Computed values

When the initial uptake of tetrakis(dimethylamido)hafnium after the inhibitor acetylacetone (enol) (100 Pa; a full layer wherever it stays) on bare W(110) surface versus the β-Si3N4(0001) surface with 6.0 OH per nm² and 6.0 NH per nm² (p_precursor = 10 Pa) is calculated with transition-state theory on rev-vdW-DF2//r2SCAN+rVV10 (no better than guessing on published processes) (remark: this method missed its lab check on sticking probabilities; first steps on ideal surfaces, not a film's selectivity; the slab has a lower form; this approach missed its lab check on selectivity; uptake on W(110) may be too high), the lg of the uptake rate on W(110) relative to that on hydroxylated Si3N4, at 150 °C is -23.7, the lg of the uptake rate on W(110) relative to that on hydroxylated Si3N4, at 250 °C is -21.2 and the lg of the uptake rate on W(110) relative to that on hydroxylated Si3N4, at 350 °C is -19.2.